Computed values

acetic acid adsorbed on Ir(111), with a quarter layer of O in fcc hollows (2×2), molecular adsorption, coverage 0.98 nm⁻² by rev-vdW-DF2 (remark: not checked against measurements; at best metastable, as a reacted form is lower in r2SCAN+rVV10) → E_ads (negative for stable adsorption) -1.01 eV
gas-phase reaction ZrEt4 → ZrEt3 + Et by ωB97M-V//PBE0-D3(BJ) (remark: not checked against measurements) → bond dissociation enthalpy at 298 K 292.4 kJ mol⁻¹, Gibbs free energy change of the reaction at 298 K and 1 bar 238 kJ mol⁻¹, Gibbs free energy change of the reaction at 500 K and 1 bar 199 kJ mol⁻¹, Gibbs free energy change of the reaction at 700 K and 1 bar 161 kJ mol⁻¹
N on O's site in amorphous In-Zn oxide (In:Zn = 1:3), at an O site originally bonded to Zn at 2.02 Å, In at 2.11 Å, In at 2.11 Å, In at 2.45 Å by r2SCAN (remark: a learned potential made the glass; not checked against measurements, and a related check on crystals missed; one site in one model) → (+/-) charge transition level above the VBM 0.63 eV
amorphous Si2N2O, reaction Si-N + HBr → Si-Br + H-N of one molecule with one Si-N bond, at one 1.75 Å bond picked as typical, with the attacked Si bonded to 2 O and 2 N, and the leaving N to 3 Si at angles of 131° and 132° to the bond by r2SCAN on r2SCAN+rVV10 geometries (remark: the same calculation in r2SCAN+rVV10 missed its lab check on reaction energies; a learned potential made the glass) → net reaction energy E_rxn (reference: molecule in vacuum and empty glass matrix, negative values favorable) 2.23 eV
polar orthorhombic (Pca21) HfO2 with Sm on 18.8% of the cation sites and compensating vacancies on 4.69% of the O sites, stress-free, one quasi-random Hf26Sm6O61 cell, single domain, axis 1 the long one and 3 along the polarization as counted from fluorite by r2SCAN+rVV10 (remark: not checked against measurements; the polar phase is strongly distorted) → piezoelectric tensor component d33 -1.7 pm/V, piezoelectric tensor component d31 -0.6 pm/V, piezoelectric tensor component d32 -0.8 pm/V, piezoelectric tensor component d15 2.5 pm/V, piezoelectric tensor component d24 7.1 pm/V, effective piezoelectric coefficient d33,f of a clamped film along c -1.91 pm/V
amorphous multicomponent oxide with In, Ga and Zn cations in a mole ratio of 4:1:1, O atom (bonded to 2 In and 2 Zn; 2.99 Å from the defect) at interstitial H (charge -1; as H on metal; nearest metals In at 1.8 Å, In at 2.1 Å, Zn at 2.2 Å, Zn at 2.8 Å and Ga at 3.0 Å) by HSE06 on r2SCAN geometries (remark: such values missed their lab check; a learned potential made the glass; the structure isn't a minimum in HSE06; usually not the lowest form at this charge) → ¹⁷O NMR quadrupolar coupling parameter C_Q -2.37 MHz
reaction of HF with the zirconium silicate model compound Zr(OH)₃-OSi(OH)₃ to break the Zr–O bond under aqueous conditions, 3 added explicit waters, c(etchant) = 1 mol/L, via initial addition of the new group to the metal by B3LYP-D4/C-PCM (remark: this method missed its lab check; the metal has fewer neighbors than in many solids, so may react far more easily than its film; the metal may hold too few waters; ωB97M-V's barriers on metals are below measured ones; forms with a further bridge, which can be much lower, were left out) → rise in G at 25 °C evaluated between the same two points as the ωB97M-V barrier 56.7 kJ mol⁻¹
AlMe2Cl adsorbed on amorphous Al2O3 with 7.2 F per nm², molecular adsorption, coverage 0.90 nm⁻² by rev-vdW-DF2//r2SCAN+rVV10 (remark: not checked against measurements; one small patch, and a learned potential made the glass; the surface is metastable, as it has a lower form; a bond of the surface opens) → adsorption energy referenced to half a gas-phase [AlMe2Cl]2 molecule -1.14 eV
Ru(0001) (bare) against a-Si₃N₄ terminated by NH₂ at 4.3 per nm² and NH at 4.3 per nm², initial uptake of bis(ethylcyclopentadienyl)ruthenium after the inhibitor N,N-dimethylaniline (100 Pa; a layer with a one-molecule gap in each cell wherever it stays), p_precursor = 10 Pa by transition-state theory on r2SCAN+rVV10 (no better than guessing on published processes) (remark: this method missed its lab check on sticking probabilities; first steps on ideal surfaces, not a film's selectivity; one patch of a glass that a learned potential made; the slab has a lower form; this approach missed its lab check on selectivity; uptake on Ru(0001) is rough; uptake on Si3N4 is rough) → log10 of the relative uptake rate on Ru(0001) versus Si₃N₄ at 150 °C 24.2, log10 of the relative uptake rate on Ru(0001) versus Si₃N₄ at 250 °C 20.6, log10 of the relative uptake rate on Ru(0001) versus Si₃N₄ at 350 °C 18.1
one In atom on free-standing monolayer 1H-WSe2 with one Se vacancy in the upper face, at the transition state for passing through by r2SCAN+rVV10 → E_def of the sheet 7.03 eV
polar orthorhombic (Pca21) HfO₂ with Sr on 3.12% of the cation sites and compensating vacancies on 1.56% of the O sites, (111) film with εxx = εyy = 0% in the film plane, one Hf₃₁SrO₆₃ SQS supercell, homogeneous reversal, former spacer layers carrying the polarization afterwards and former polar layers acting as spacers by r2SCAN (remark: not checked against measurements; another path to the same state is lower) → polarization switching barrier 69.7 meV per formula unit
gas-phase dissociation MgCl(NHtBu)⁺ → MgCl + NHtBu⁺ (rearranged) by ωB97M-V//ωB97X-D3(BJ) (remark: not checked against measurements) → dissociation energy (T = 0 K) 0.41 eV
a free-standing (001) film of 6 cation layers cut from polar orthorhombic (Pca21) HfO2, polar axis c, 1×2 cell, with 3 × (F⁻ added on the positive face and O replaced by F on the negative face) per 52 Å² cell by one-shot HSE06 on r2SCAN+rVV10 orbitals and geometries (remark: not checked against measurements; it may have no barrier to the lower form; only metastable; the k-mesh can miss a band edge) → ionization potential (IP) on the positive-polarization side 8.38 eV, IP (P⁻ surface) 8.98 eV, electron affinity of the positive polar surface 2.34 eV, E_vac − E_CBM at the negative polar face 2.94 eV, calculated VBM–CBM gap (counting any surface states) 6.04 eV
product complex for the gas-phase ligand-exchange reaction ZrF₄ + Si₂H₆ → ZrHF₃ + SiH₃SiH₂F, singlet state by ωB97X-D3(BJ) → entropy relative to the separated reactants at 298 K and 1 bar -134.3 J/(mol K), sum of Hirshfeld atomic charges Σq over the fragment from reactant 1 -0.10 e
H-transfer step from adsorbed CHCHO to the Mo(111) surface, CHCHO* → CHCO* + H* by RPBE//rev-vdW-DF2 → activation energy (Ea) relative to the adsorbed reactant state 0.77 eV
gaseous TaF4(OH)⁺, doublet, cation of: tetrafluoro(hydroxo)tantalum by ωB97X-D3(BJ) → largest ∠F–Ta–O 176 deg